Simulation summary

C2H4 on the fluorinated rutile TiO2(110) surface carrying 5.2 terminal and 5.2 bridging F atoms per nm², coverage 0.87 per nm², intact by r2SCAN+rVV10 (remark: the surface is metastable, as it has a lower form) -> shortest non-bonded adsorbate C to surface Ti distance 4.02 Å, largest change in d(C–C) from the free to the adsorbed molecule 0.002 Å, maximum change in C–H bond length upon adsorption 0.001 Å